Calculated properties

rhombohedral GeSb2Se4 (space group R3m), neutral Ge-on-Se antisite defect (Ge(Se)) (next to 3 Ge), cell size N_atoms = 28 / rev-vdW-DF2 / mean outward shift of the defect site's first shell of neighbours -0.093 Å / largest shift of a host atom 0.139 Å
monoclinic Rb2Li2SeS (space group P21/m), neutral S vacancy (V(S)), cell size N_atoms = 24 / DFT-r2SCAN / mean outward shift of the defect site's first shell of neighbours 0.087 Å / largest shift of a host atom 0.092 Å
YNbSi4 (space group Amm2), neutral Si-on-Nb antisite, 30-atom cell / DFT-PBE / mean outward shift of the defect site's first shell of neighbours -0.020 Å / largest shift of a host atom 0.218 Å
hexagonal WMoSe4 (space group P-6m2), neutral Mo vacancy (V(Mo)), -1.2% biaxial strain in the (0001) plane, 24-atom supercell / PBE+D3(BJ) / mean outward shift of the defect site's first shell of neighbours -0.080 Å / largest shift of a host atom 0.081 Å
Ni3InBi (space group P-6m2), neutral Bi vacancy, 30-atom cell / DFT-PBE / mean outward shift of the defect site's first shell of neighbours -1.093 Å / largest shift of a host atom 1.093 Å
cubic Al3S4 (space group Fd-3m), neutral Al vacancy (V(Al)) (4-fold site), cell size N_atoms = 56 / DFT-PBEsol / mean outward shift of the defect site's first shell of neighbours -0.005 Å / largest shift of a host atom 0.098 Å
orthorhombic TiMo2TaS8 (space group Pmm2), neutral S vacancy (V(S)) (next to 2 Mo and 1 Ti), cell size N_atoms = 24 / r2SCAN+D3(BJ) / mean outward shift of the defect site's first shell of neighbours 0.161 Å / largest shift of a host atom 0.487 Å
frankdicksonite (BaF2), neutral F vacancy (V(F)), cell size N_atoms = 24 / DFT-PBEsol / mean outward shift of the defect site's first shell of neighbours 0.022 Å / largest shift of a host atom 0.022 Å
triclinic MgCdZn2O4 (space group P1), neutral Zn vacancy (V(Zn)) (site 1 of 2), cell size N_atoms = 32 / DFT-PBEsol / mean outward shift of the defect site's first shell of neighbours 0.175 Å / largest shift of a host atom 0.283 Å
9R Li (space group R-3m), neutral Li vacancy (site 1 of 2), 48-atom cell / DFT-PBEsol / mean outward shift of the defect site's first shell of neighbours -0.039 Å / largest shift of a host atom 0.082 Å
tetragonal SrCu2Sb2 (space group P4/nmm), neutral Sb vacancy (V(Sb)) (5-fold site), cell size N_atoms = 30 / DFT-PBE / mean outward shift of the defect site's first shell of neighbours -0.340 Å / largest shift of a host atom 0.465 Å
tetragonal GeSiO4 (space group I-4), neutral Si vacancy (V(Si)), cell size N_atoms = 30 / DFT-r2SCAN / mean outward shift of the defect site's first shell of neighbours -0.206 Å / largest shift of a host atom 0.898 Å
TeSe5 (space group P1), neutral Se vacancy (site 1 of 5), 30-atom cell / DFT-PBE / mean outward shift of the defect site's first shell of neighbours -0.150 Å / largest shift of a host atom 0.256 Å
Ag6InSn (space group P4/mmm), neutral Ag vacancy (site 1 of 2), 32-atom cell / DFT-r2SCAN / mean outward shift of the defect site's first shell of neighbours -0.038 Å / largest shift of a host atom 0.073 Å
rhombohedral InAl3O6 (space group R-3), neutral In-on-Al antisite defect (In(Al)) (site 2 of 2), cell size N_atoms = 30 / DFT-PBEsol / mean outward shift of the defect site's first shell of neighbours 0.166 Å / largest shift of a host atom 0.270 Å
cubic PdSe2 (space group Pa-3), neutral Pd-on-Se antisite defect (Pd(Se)), cell size N_atoms = 24 / DFT-PBE / mean outward shift of the defect site's first shell of neighbours 0.040 Å / largest shift of a host atom 0.177 Å
tetragonal TiHfCN (space group I-4m2), neutral C vacancy (V(C)) (next to 4 Hf and 2 Ti), cell size N_atoms = 32 / DFT-r2SCAN / mean outward shift of the defect site's first shell of neighbours 0.083 Å / largest shift of a host atom 0.176 Å
orthorhombic NiCu2 (space group Immm), neutral Ni vacancy (V(Ni)), cell size N_atoms = 27 / DFT-r2SCAN / mean outward shift of the defect site's first shell of neighbours -0.013 Å / largest shift of a host atom 0.024 Å
trigonal W2Mo2S7Te (space group P3m1), neutral Mo vacancy (V(Mo)) (site 1 of 2), cell size N_atoms = 36 / r2SCAN+D3(BJ) / mean outward shift of the defect site's first shell of neighbours 0.024 Å / largest shift of a host atom 0.336 Å
orthorhombic WMo3Te8 (space group Imm2), neutral W-on-Mo antisite defect (W(Mo)) (site 2 of 2), cell size N_atoms = 24 / rev-vdW-DF2 / mean outward shift of the defect site's first shell of neighbours 0.003 Å / largest shift of a host atom 0.006 Å
Hf3TiSe8 (space group P2/m), neutral Se vacancy (site 2 of 4), 24-atom cell / PBE+D3(BJ) / mean outward shift of the defect site's first shell of neighbours 0.043 Å / largest shift of a host atom 0.058 Å
orthorhombic ZrTiGe2O8 (space group Immm), neutral Ti-on-Zr antisite defect (Ti(Zr)), cell size N_atoms = 48 / DFT-PBEsol / mean outward shift of the defect site's first shell of neighbours -0.099 Å / largest shift of a host atom 0.117 Å
InGa5N6 (space group Pm), neutral Ga vacancy (site 2 of 5), 24-atom cell / DFT-PBE / mean outward shift of the defect site's first shell of neighbours 0.235 Å / largest shift of a host atom 0.271 Å
tetragonal CuAl3 (space group P4/mmm), neutral Al vacancy (V(Al)) (next to 8 Al and 4 Cu), cell size N_atoms = 32 / DFT-PBE / mean outward shift of the defect site's first shell of neighbours -0.042 Å / largest shift of a host atom 0.107 Å